First-principles data

formula  symmetry  system  method  remark  result
zinc-blende GaP  F-43m  vacancy of Ga next to a vacancy of P, charge -2  r²SCAN  such values missed their lab check, which had only other elements; one k-point can split like atoms by about 0.3 eV  average initial-state Ga 2p core-level shift (CLS, binding-energy scale) from pristine bulk for 2 atoms in the shell 4.0 Å from the defect center, lower in value of the shell's 2 environments -0.82 eV; gallium 2p initial-state chemical shift in binding energy, referenced to the perfect lattice and averaged over the 2 atoms in the higher-valued of 2 distinct sets lying 4.0 Å from the centre of the defect -0.71 eV; defect-induced change in the 2p binding energy of one gallium atom 4.7 Å from the center of the defect (initial-state model, relative to the perfect crystal) -0.76 eV; initial-state Ga 2p BE shift vs. the perfect crystal (avg. of 2 atoms, 4.8 Å from defect center) -0.75 eV
zinc-blende gallium monoarsenide  -  B-for-Ga substitution neighboring a Mg-for-Ga substitution, q = -1  r²SCAN  such values missed their lab check, which had only other elements; one k-point can split like atoms by about 0.3 eV  defect-induced change in the 2p binding energy of one gallium atom 3.3 Å from the center of the defect (initial-state model, relative to the perfect crystal) -0.20 eV; defect-induced change in the 2p binding energy of one gallium atom 3.4 Å from the center of the defect (initial-state model, relative to the perfect crystal) -0.20 eV; defect-induced change in the 2p binding energy of one gallium atom 4.4 Å from the center of the defect (initial-state model, relative to the perfect crystal) -0.13 eV; initial-state Ga 2p BE shift vs. the perfect crystal (avg. of 2 atoms, 4.5 Å from defect center) -0.30 eV; initial-state Ga 2p BE shift vs. the perfect crystal (avg. of 3 atoms, 5.2 Å from defect center) -0.09 eV; initial-state Ga 2p BE shift vs. the perfect crystal (avg. of 2 atoms, 5.3 Å from defect center) -0.30 eV
wurtzite GaN  P63mc  interstitial Ru, charge 0  r²SCAN  such values missed their lab check, which had only other elements; the ground state's spin is unsure  initial-state Ga 2p BE shift vs. the perfect crystal (avg. of 2 atoms, 2.2 Å from defect center) 0.18 eV; defect-induced change in the 2p binding energy of one gallium atom 2.5 Å from the center of the defect (initial-state model, relative to the perfect crystal) -0.21 eV; defect-induced change in the 2p binding energy of one gallium atom 2.6 Å from the center of the defect (initial-state model, relative to the perfect crystal) 0.09 eV; initial-state Ga 2p BE shift vs. the perfect crystal (avg. of 2 atoms, 2.7 Å from defect center) -0.08 eV; defect-induced change in the 2p binding energy of one gallium atom 3.5 Å from the center of the defect (initial-state model, relative to the perfect crystal) -0.23 eV; defect-induced change in the 2p binding energy of one gallium atom 3.7 Å from the center of the defect (initial-state model, relative to the perfect crystal) 0.17 eV
beta-gallia  -  Be-for-Ga substitution neighboring a Si-for-Ga substitution, charge state 0, at the Ga site coordinated by 4 O at 1.84–1.87 Å  r²SCAN  such values missed their lab check, which had only other elements  defect-induced change in the 2p binding energy of one gallium atom 4.5 Å from the center of the defect (initial-state model, relative to the perfect crystal) 0.31 eV